Simulation summary

formula & theory & remark & result \\
\hline
Fm-3m Ag(111)/R-3c TeO₃(0001) & r2SCAN+rVV10 with HSE06 band edges & this method failed a lab check: a barrier's change between two metals on one substrate & φBn -0.103 eV; φBp 3.25 eV \\
ZnO/Mg0.375Zn0.625O on ZnO(10−10) & HSE06 + SOC & - & conduction band offset of Mg₀.₃₇₅Zn₀.₆₂₅O with respect to ZnO 0.490 eV; calculated energy gap of ZnO 2.47 eV; calculated energy gap of Mg₀.₃₇₅Zn₀.₆₂₅O 3.31 eV \\
Cmcm YGe(010)/Pm-3m KZnF₃(110) & r2SCAN+rVV10 with HSE06 band edges & this method failed a lab check: a barrier's change between two metals on one substrate & φBn 1.68 eV; φBp 4.69 eV \\
P6₃mc ZnO(11-20) on R-3c NaNO₃(10-11) & r2SCAN+rVV10 with HSE06 band edges & - & valence band offset of ZnO with respect to NaNO₃ 1.95 eV; conduction band offset of ZnO with respect to NaNO₃ -0.657 eV \\